Simulation summary

[LAK on r2SCAN geometries] amorphous In2O3 (a-In2O3), In atom (bonded to 6 O; 3.55 Å from the defect) at an O vacancy with one H 3.8 Å away (charge -1; as H on metal; the missing O was bonded to 3 In; the metals nearest to the vacant site are In at 1.8 Å, In at 1.9 Å, In at 2.2 Å, In at 3.5 Å and In at 3.5 Å) (remark: such values missed their lab check, which had only other elements; a learned potential made the glass; it may ionize in a larger cell; metals trap two of the electrons, and in HSE06 such forms are almost never as stable as charge +1): ¹¹⁵In nuclear quadrupole coupling constant (C_Q) = 200 MHz
[LAK on r2SCAN geometries] amorphous In-Ga oxide (In:Ga = 1:1), In atom (bonded to 5 O; 3.34 Å from the defect) at an O vacancy holding two H (charge 0; as two H on metals; the missing O was bonded to 2 In and 1 Ga; nearest metals Ga at 1.7 Å, In at 2.2 Å, In at 2.2 Å, In at 3.6 Å and Ga at 3.7 Å) (remark: such values missed their lab check, which had only other elements; a learned potential made the glass): ¹¹⁵In nuclear quadrupole coupling constant (C_Q) = 154 MHz
[LAK on r2SCAN geometries] amorphous mixed oxide of indium, gallium and zinc in the atomic proportions 5:1:6, In atom (bonded to 4 O and 1 H; to 5 O without the defect; 2.00 Å from the defect) at an O vacancy holding one H (charge +1; as H on metal; the missing O was bonded to 3 In and 1 Zn; nearest metals Zn at 2.0 Å, In at 2.3 Å, In at 2.4 Å, In at 2.8 Å and In at 2.8 Å) (remark: such values missed their lab check, which had only other elements; a learned potential made the glass; the sign means little, as η is near 1): ¹¹⁵In nuclear quadrupole coupling constant (C_Q) = 145 MHz
[DFT (r2SCAN)] amorphous In-Ga-Zn oxide (In:Ga:Zn = 4:1:1), In atom (bonded to 6 O at 2.09 to 2.26 Å), defect-free, quenched sample 7 (remark: such values missed their lab check, which had only other elements; a learned potential made the glass): ¹¹⁵In nuclear quadrupole coupling constant (C_Q) = 139 MHz, asymmetry parameter of the nuclear quadrupole interaction = 0.60